Crystal, Space group, Case, Theory, Remark, Result
Co3NiO8, R-3m, "sheet, 2 layers", rVV10, -, energy of cleavage 0.5 J m⁻²
MgYNi2Si2, P-3m1, "(10-10) surface, 7.0 Å film", r²SCAN, -, density of electronic states g(E) within roughly 0.2 eV on either side of the Fermi level 0.533 states/eV per atom
GeLa2Pd2Si3, #38, -, r²SCAN, -, density 6.716 g/cm^3; average nearest-neighbor distance 2.654 Å; unit-cell parameter a 4.276 Å; length of lattice vector b 4.346 Å; c 17.23 Å; average distance d_avg from Ge to the 3 nearest atoms 2.512 Å
Hg4SSe2Te, #121, "neutral V_{Se}, 32-atom supercell", sX-LDA, -, calculated maximum bandgap in the neighbourhood of the Fermi energy 0.917 eV; calculated gap between the highest occupied and lowest unoccupied levels 0.917 eV
TiTaCo3Cu, R3m, "Hf substituting for Ti, 1 in 4", HSE, "doubtful: the cells may differ in a second way, such as a distortion that only some of them made, so their differences needn't come from the stated change", density of electronic states g(E) within roughly 0.4 eV on either side of the Fermi level 0.577 states/eV per atom
Al3As2GaPSb, #1, -, r²SCAN, -, ΔEf -0.5 eV atom⁻¹
La4Sn3Y, #140, -, r²SCAN, -, unit-cell parameter a 12.60 Å; c 6.390 Å; density 6.556 g/cm^3; average nearest-neighbor distance 3.258 Å; shortest interatomic distance 3.168 Å
IrPt2, #164, "Ru_{Ir}, substitution level 1/9", PBEsol+DMFT, -, largest long-lived d-shell local moment in the paramagnetic state 0.315 μ_B; highest instantaneous on-site magnetic moment of the d electrons 1.624 μ_B